Simulation summary

Q: What does HSE06 give for NiMgSi<sub>2</sub>O<sub>6</sub> (C2/c, No. 15)?
A: The sizes of the largest moments within atomic spheres (Ni) is 1.73 μB.